* rhombohedral ZnGaPS in No. 160: r2SCAN meta-GGA maximum directional lattice thermal conductivity at 300 K from the Boltzmann transport equation with r2SCAN 33.10 W m-1 K-1